Simulation summary

At the PBEsol level, Cs2RuI6 (space group Fm-3m) (on the lattice of Rb2RuI6) shows a largest spin moment on one atom of 1.212 μB.